DFT results

Crystal & Symmetry & Case & Theory & Remark & Result \\
\hline
Hf-Zr-Al compound Hf12ZrAl3 & P4/mmm & neutral point defect Al_Hf (site 4 of 5), 32-atom host supercell & GGA-PBEsol & - & density of states N(E) averaged over approximately EF ± 0.4 eV 0.944 states/eV per atom \\
rubidium tin indium chloride RbSnInCl6 & P312 & (11-20) surface plane, 14.1 Å thick & MS1 & - & valence band maximum below the vacuum level 6.88 eV \\
Ti2MoMn3 & P4/mmm & (110) surface, 4.2 Å film & r²SCAN & doubtful & WF 4.34 eV \\
SnTeS4 & C2/m & - & r²SCAN+D3(BJ) & - & mean atomic volume 23.9 Å^3/atom \\
UMoC2 & Pnma & (001) surface, 16.5 Å film & r²SCAN & - & density of states N(E) averaged over approximately EF ± 0.2 eV 0.944 states/eV per atom \\
Y-Rh-Pd compound Y5Rh2Pd & Fmmm & neutral point defect Y_Rh, 32-atom host supercell, chemical potentials taken from the elemental phases & HSE06 & doubtful: it includes the strain energy of another functional's geometry & E_f 4.67 eV \\
Ga4N3P & Pmn21 & neutral point defect Li_i, 32-atom host supercell & r²SCAN & - & displacement d_max of the most displaced host atom 0.166 Å \\
TaNbMo2C2 & P3m1 & - & GGA-PBEsol & - & density of states N(E) averaged over approximately EF ± 0.4 eV 0.379 states/eV per atom \\